Calculated properties

formula; case; method; remark; result
clean (110) surface of molybdenum; "reaction MoO2Cl2 → MoO2Cl2* (between the inhibitors) at a full inhibitor layer of ethanol (bound by EtOH → C2H5O* + ½ H2; 5.9 per nm²), 1.54 nm² cell, gas at 10 Pa"; transition-state theory on rev-vdW-DF2//r²SCAN+rVV10; "not checked against measurements; from a constrained structure, not a true saddle; the adsorbed precursor is ionized, so this holds only at about one per cell; the inhibitors move aside, over an unknown barrier; the top may be a constrained point on the way into the layer; with estimated vibrations"; "log₁₀ of the net reaction rate per surface site (s⁻¹) at 250 °C, side reactions ignored 3.9; log₁₀ of the net reaction rate per surface site (s⁻¹) at 400 °C, side reactions ignored 3.2; log₁₀ of the net reaction rate per surface site (s⁻¹) at 550 °C, side reactions ignored 1.7"
Si(100) (2×1) reconstructed surface with every dimer atom capped by one Cl; "reaction PH2(tBu) → PH(tBu)* + H* (opening one of the surface's Si-Si bonds; PH2(tBu) = (tert-butyl)phosphine), 1.18 nm² cell, gas at 10 Pa"; transition-state theory on HSE06-D3(BJ)//r²SCAN+rVV10; "r2SCAN+rVV10 missed its lab check on sticking probabilities; the product can fall back, so it assumes a further step that takes 1 s; with estimated vibrations"; "log₁₀ of the net reaction rate per surface site (s⁻¹) at 150 °C, side reactions ignored -17.9; log₁₀ of the net reaction rate per surface site (s⁻¹) at 250 °C, side reactions ignored -17.3; log₁₀ of the net reaction rate per surface site (s⁻¹) at 350 °C, side reactions ignored -16.8; log₁₀ of the net reaction rate per surface site (s⁻¹) at 450 °C, side reactions ignored -16.5"
clean (0001) surface of ruthenium; "reaction Hf(MeCp)2Me(OMe) → Hf(MeCp)2(OMe)* + Me* (Hf(MeCp)2Me(OMe) = methoxo(methyl)bis(methylcyclopentadienyl)hafnium) at a full inhibitor layer of butanethiol (bound by BuSH → C4H9S* + ½ H2; 5.7 per nm²), less one molecule per cell,, 1.57 nm² cell, gas at 10 Pa"; transition-state theory on r²SCAN+rVV10; "not checked against measurements; a product has no bond to the surface, and might desorb; from a constrained structure, not a true saddle; the product can fall back, so it assumes a further step that takes 1 s; with estimated vibrations"; "log₁₀ of the net reaction rate per surface site (s⁻¹) at 150 °C, side reactions ignored -24.0; log₁₀ of the net reaction rate per surface site (s⁻¹) at 250 °C, side reactions ignored -20.7; log₁₀ of the net reaction rate per surface site (s⁻¹) at 350 °C, side reactions ignored -20.0"
clean (110) surface of tungsten; "reaction Hf(NMe2)4 → Hf(NMe2)3* + NMe2* (Hf(NMe2)4 = tetrakis(dimethylamido)hafnium) at a full inhibitor layer of N,N-dimethylaniline (bound by PhNMe2 → C8H10N* + ½ H2; 2.0 per nm²), 1.48 nm² cell, gas at 10 Pa"; transition-state theory on optB88-vdW//r²SCAN+rVV10; "not checked against measurements; from a constrained structure, not a true saddle; the final products' energy is unknown; with estimated vibrations"; "log₁₀ of the net reaction rate per surface site (s⁻¹) at 150 °C, side reactions ignored -31.3; log₁₀ of the net reaction rate per surface site (s⁻¹) at 250 °C, side reactions ignored -26.7; log₁₀ of the net reaction rate per surface site (s⁻¹) at 350 °C, side reactions ignored -23.5"